Compound & Symmetry & System & Theory & Remark & Result & measured \\
\hline
La2CN2O2 & #164 & - & PBEsol & doubtful: two programs disagree under PBEsol & hole mass (harmonic mean over directions) 2.333 m_e & - \\
CdIrSr2 & #8 & +2.25% biaxial strain in the (001) plane & MACE-MPA-0 (machine-learned potential) & - & energy relative to the unstrained cell 9.470 meV/atom; mean in-plane stress, positive in tension 1.784 GPa & - \\
AgCo2Zr2 & #71 & - & HSE06 & doubtful: it relaxed to a cell whose proportions differ from the given one's by over 8% & volume 17.6 Å³ per atom & - \\
ZnIn2SnN4 & I-4 & - & mBJ & - & hole mass (harmonic mean over directions) 0.272 m_e & - \\
SrBa2Li3P3 & #155 & - & LDA & doubtful: it includes the strain energy of another functional's geometry & energy of mixing from LiSrP and LiBaP in the P-6m2 structure 8.728 meV/atom & - \\
Ni5Mn & #65 & on the lattice of TaNi5 & AM05 & - & magnetic moment 1.06 μB per atom & - \\
AgAuCl6 & #148 & -0.5% biaxial strain in the (0001) plane & CHGNet 0.3.0 (machine-learned potential) & - & volume 24.4 Å³ per atom & - \\
1T-hafnium diselenide & #164 & +1.5% biaxial strain in the (0001) plane & r²SCAN+rVV10 & - & energy relative to the unstrained cell 4.958 meV/atom; mean in-plane stress, positive in tension 2.116 GPa & - \\
Ga2GeTe & #122 & at 4 GPa & HSE06 & - & lattice constant a 5.848 Å; lattice constant c 11.72 Å; density 5.627 g/cm³; mean distance to the nearest neighbour 2.471 Å; mean distance from the Te site to its 4 nearest neighbours 2.684 Å & - \\
MnP-type nickel monosilicide & - & +1.5% uniaxial strain along [010] & PBEsol & - & phonon-limited resistivity at 300 K 8.3 μΩ cm & unstrained NiSi (Pnma): resistivity 10.5 μΩ cm (298 K) \\
PbAgSeF & #129 & -1.5% biaxial strain in the (001) plane & r2SCAN & - & energy relative to the unstrained cell 2.564 meV/atom; mean in-plane stress, positive in tension -1.384 GPa & - \\
Sn2OFBr & #67 & +3.6% shear strain between [010] and [001] & HSE06 & - & calculated band gap 2.45 eV & - \\